Computed values

We ran DFT-r2SCAN on CdIrF6 (#148) and found that its formation energy per atom is -1.98 eV atom⁻¹. We ran rev-vdW-DF2 on GeAsF7 (#160) and found that its mean atomic volume is 18.5 Å3/atom. When Ra5SrO(O2)5 (#123) is calculated with r2SCAN+rVV10, the magnetization M is 0.00 μB/atom. We ran a study of an altermagnet's splitting in HSE06 (with r2SCAN+U's k-mesh correction) on NiFeO(AsO4) (#15) (remark: from a coarse k-mesh) and found that its mean AM spin splitting at the HSE06 level is 0.098 eV.